{"formula": "the aqueous cleavage of the Hf-O bond of Hf(OH)3-OAl(OH)2(H2O) (a cluster model of doped or mixed HfO2) by OH⁻", "case": "3 further explicit waters, etchant at 1 mol/L, hydrolysis", "xc": "ωB97M-V/C-PCM//B3LYP-D4", "remark": "this method missed its lab check; the change with temperature is unreliable; the metal has fewer neighbors than in many solids, so may react far more easily than its film; the metal may hold too few waters; ωB97M-V's barriers on metals are below measured ones; forms with a further bridge, which can be much lower, were left out", "log10 of the Eyring rate per bond in s⁻¹ (80 °C, 1 mol/L of etchant)": 6.9}
{"formula": "clean Ir(111)", "case": "band of the bend of IrH bonded to 9 Ir (the lower in wavenumber of 2 such; one mode per cell) at the reacting site before the step Br* + H* → HBr (earlier: HBr dissociates at a bond to H), lateral cell size 1.0 nm²", "xc": "rev-vdW-DF2", "remark": "such values missed their lab check in r2SCAN+rVV10", "harmonic wavenumber [cm-1]": 403}
{"formula": "V_O–2F complex near the o-Hf0.5Zr0.5O2(100)/a-SiO2 interface", "case": "at a depth of 0.7 Å in orthorhombic Hf0.5Zr0.5O2, measured from interface 1", "xc": "HISS", "remark": "one site in one model; a lower state of another sort isn't counted; not checked against measurements", "binding energy (positive if bound) relative to 2 free F atoms (Fermi level at the VBM of orthorhombic Hf0.5Zr0.5O2) [eV]": 1.19, "binding energy (positive if bound) relative to 2 free F atoms (Fermi level at mid-gap of orthorhombic Hf0.5Zr0.5O2) [eV]": 7.64}
{"formula": "In2O3 in the amorphous phase", "case": "O atom (bonded to 3 In; 3.56 Å from the defect) at interstitial H (charge -1; as a hydroxyl; nearest metals In at 2.5 Å, In at 2.7 Å, In at 2.9 Å, In at 2.9 Å and In at 3.1 Å)", "xc": "r²SCAN", "remark": "not checked against measurements; a learned potential made the glass; the structure isn't a minimum in HSE06; it may ionize in a larger cell; metals trap two of the electrons, and in HSE06 such forms are almost never as stable as charge +1; without the cell's charged background, about 0.2 eV higher per unit of positive charge; with the core hole its sign may differ", "initial-state O 1s binding-energy shift (relative to its element's mean in the defect-free film) [eV]": -0.36, "initial-state O 1s binding-energy shift (relative to the same atom without the defect) [eV]": -0.11}
{"formula": "HfSiO4 (hafnium silicate)", "sg": "I4_1/amd", "case": "Ti(Hf)–Va(Hf) pair, ground-state configuration in each charge state", "xc": "HSE", "remark": "not checked against measurements", "lowest principal value of the elastic dipole (positive if it expands the crystal) (charge -2, Fermi level at the valence band top) [eV]": -5.8, "middle principal value of the elastic dipole (positive if it expands the crystal) (charge -2, Fermi level at the valence band top) [eV]": 5.5, "highest principal value of the elastic dipole (positive if it expands the crystal) (charge -2, Fermi level at the valence band top) [eV]": 8.7}
{"formula": "wurtzite ZnO with Li on 4.17% of the cation sites and compensating vacancies on 2.08% of the O sites", "case": "stress-free, one quasi-random Zn46Li2O47 cell, lowest unconstrained path found for polarization reversal in 48 formula units", "xc": "HSE06 on r2SCAN+rVV10 geometries", "theoretical band gap (at the transition state) [eV]": 2.55}
{"formula": "Mo/o-ZrO2/Mo stack in short circuit ((001)-oriented Pca2_1 film, (110)-oriented metal)", "case": "8 cation planes thick, bcc Mo strained to fit the film, abrupt single-domain model, polarization counted from cubic fluorite, with 1/2 H added for each outermost cation at its top interface, polarized away from the top interface, planes counted from the interface that the polarization points away from", "xc": "r2SCAN+rVV10", "remark": "not checked against measurements", "out-of-plane polar cation-anion offset in cation plane 2 [Å]": 0.26, "out-of-plane polar cation-anion offset in cation plane 3 [Å]": 0.28, "out-of-plane polar cation-anion offset in cation plane 4 [Å]": 0.28, "out-of-plane polar cation-anion offset in cation plane 5 [Å]": 0.28, "out-of-plane polar cation-anion offset in cation plane 6 [Å]": 0.28, "out-of-plane polar cation-anion offset in cation plane 7 [Å]": 0.28}
{"formula": "tetragonal perovskite barium titanate", "case": "point defect Au(Ti)", "xc": "DD-RSH-CAM", "remark": "the perfect host is probably unstable at 0 K", "emission width at 300 K (hole capture at charge -2) [eV]": 0.77}
{"formula": "gaseous MnEt(CO)5", "case": "name: pentacarbonyl(ethyl)manganese", "xc": "binary-encounter-Bethe (BEB) theory on Hartree-Fock orbitals with an ωB97M-V threshold", "remark": "not checked against measurements; its ionization threshold is unsure", "peak total electron-impact ionization cross section [Å²]": 21.5, "electron energy at the peak of the ionization cross section [eV]": 94}
{"formula": "GeSe glass", "case": "reaction Ge-Ge + HF → Ge-F + H-Ge of one molecule with one Ge-Ge bond, at one representative 2.55 Å bond, attacked Ge coordinated to 2 Se and 2 Ge, leaving Ge coordinated to 3 Se and 1 Ge at 105°, 115° and 132° to that bond", "xc": "r2SCAN on r2SCAN+rVV10 geometries", "remark": "not checked against measurements; a learned potential made the glass", "energy of the molecule beside the bond before it reacts (relative to the free gas and the empty glass) [eV]": 0.40}
{"formula": "amorphous indium gallium zinc oxide with an atomic ratio of In:Ga:Zn = 4:1:1", "case": "O atom (bonded to 3 In; 3.45 Å from the defect) at an O vacancy holding one H (charge -1; as H on metal; the missing O was bonded to 4 In; nearest metals In at 1.6 Å, In at 2.0 Å, In at 2.3 Å, In at 2.7 Å and In at 3.8 Å)", "xc": "r²SCAN", "remark": "not checked against measurements; a learned potential made the glass; it may ionize in a larger cell; metals trap two of the electrons, and in HSE06 such forms are almost never as stable as charge +1; without the cell's charged background, about 0.2 eV higher per unit of positive charge; with the core hole its sign may differ", "initial-state O 1s binding-energy shift (relative to its element's mean in the defect-free film) [eV]": -0.51, "initial-state O 1s binding-energy shift (relative to the same atom without the defect) [eV]": 0.01}
{"formula": "(0001) surface of β-Si3N4 terminated by OH (6.0 nm⁻²) and NH (6.0 nm⁻²)", "case": "etch step (*N)2(*NH)SiF + HF(g) → (*N)(*NH)SiF2 + *NH (HF breaking the Si-N back bond (to *N)), periodic slab with a lateral area of 1.50 nm²", "xc": "transition-state theory on rev-vdW-DF2//r2SCAN+rVV10", "remark": "r2SCAN+rVV10 missed its lab check on barriers; a higher saddle may lie on the way; the saddle may be that of another motion; the surface is metastable, as it has a lower form", "log10 of the rate constant of crossing the barrier in s⁻¹ (from the adsorbed state, 25 °C)": -10.2, "log10 of the rate constant of crossing the barrier in s⁻¹ (from the adsorbed state, 250 °C)": -0.8, "log10 of the rate constant of crossing the barrier in s⁻¹ (from the adsorbed state, 600 °C)": 4.2}